CdO$_{2}$STi (space group P4/mmm) / DFT (LDA) / density of states within about 0.2 eV of the Fermi level: 0.142 states/eV per atom